Simulation summary

Compound & Space group & Case & Functional & Result \\
\hline
trigonal CoNi$_3$Pd$_4$ & P3m1 & - & HISS & density of states within about 0.2 eV of the Fermi energy 0.391 states/eV per atom; near-E$_F$ spin polarization -52.13 %; highest spin moment of any atom 1.963 μB \\
(100) orthorhombic HgS$_4$SeZn$_4$ surface & Imm2 & 7.8 Å thin film & hybrid DFT (HSE06) & CBM depth below vacuum 3.78 eV \\
rhombohedral BiIMgSr & R-3m & 2D slab, 1 monolayer & r²SCAN+D3(BJ) & heat of formation -1.27 eV atom⁻¹ \\
triclinic Ge$_4$Mo$_9$Si$_2$W & P1 & neutral Mo vacancy defect (site 5 of 8), 32-atom cell, μ$_i$ = μ$_i$(pure element) & DFT (r2SCAN) & E$_{form}$ 1.42 eV \\